CuGa3As2Te2 (P-4m2), point defect Mg_Cu, at the chemical potential limit most favorable to the defect / r2SCAN+rVV10 with HSE06 band edges / formation energy in the +1 charge state with the Fermi level at the valence band maximum 0.29 eV / formation energy in the 0 charge state with the Fermi level at the valence band maximum 1.21 eV
ScGa3N4 (Cm), point defect Si_Ga, crystallographic site 2a located at 0.5, 0, 0.49 / r2SCAN with HSE06 band edges / donor level (0/1+) above Ev 3.36 eV / donor level (0/1+) below Ec 0.02 eV
monoclinic hafnium dioxide (P21/c), Li_i-S_O complex / hybrid DFT (HSE06) (remark: a level of S_O–Li_i may be missing) / metastable transition level (3+/4+) above Ev 0.69 eV / metastable transition level (3+/4+) below Ec 4.99 eV / metastable triple donor level (2+/3+) above Ev 2.38 eV / metastable triple donor level (2+/3+) below Ec 3.31 eV / metastable double donor level (1+/2+) above Ev 1.34 eV / metastable double donor level (1+/2+) below Ec 4.34 eV
β-K2SO4-type dibarium silicate, point defect La_Ba, 4c lattice site at (0.01, 0.25, 0.19) in reduced coordinates / r2SCAN with HSE06 band edges (remark: further charges may be stable) / unpaired-electron count n_unp at a net charge of +1 0.00 / unpaired-electron count n_unp at a net charge of 0 1